r2SCAN on r2SCAN+rVV10 geometries gives an N atom (bonded to 2 N, and to 2 Mo of the surface) of intact adsorbed benzotriazole on (110) surface of molybdenum with a 2×1 superstructure of oxygen in threefold hollows at half-monolayer coverage (coverage 0.89 × 10¹⁴ cm⁻²) a ground-state partial charge on N from Bader analysis of -0.27 e, a Bader atomic charge q(N) in the core-hole final state, hole charge counted of -0.56 e and a number of electrons gained by the adsorbate on core-hole formation from Bader analysis, which overestimates the charge transfer of 1.05. ωB97M-V//ωB97X-D3(BJ) predicts that gaseous Ta(NH2)4 (name: tetraamidotantalum) has an energy change of the cation on relaxation from the neutral geometry of -0.67 eV. PBE0-D3(BJ)//ωB97X-D3(BJ) predicts that the gas-phase DI channel e⁻ + TiFCl2 → 2e⁻ + TiFCl⁺ + Cl (remark: not checked against measurements; an electronic state is unsure) has a thermodynamic energy threshold E_thr at 0 K of 12.60 eV. DFT (r2SCAN) gives a Si dangling bond (backed by three Si, a centre of the Pb family) with added F near the interface of SiO2 on Si0.75Ge0.25(110) strained to Si (1.0 Å into the Si0.75Ge0.25 from interface 1) (remark: one site in one model; shallow levels aren't counted; a lower structure may be missing) a sole stable charge state within the Si0.75Ge0.25 band gap of 0.00 e.